crystal  method  result
R-3c LaAlO3(11-20) on P63mc MgTe(11-20)  r²SCAN+rVV10  work of separation 0.95 J m-2; shortest film–substrate distance 1.91 Å; interfacial dipole -0.39 eV
R-3 Pd20Te7(10-11) on P4/mbm Nb3B2(100)  r²SCAN+rVV10  work of separation 3.96 J m-2; shortest film–substrate distance 2.21 Å; work function difference (film minus the substrate) 0.80 eV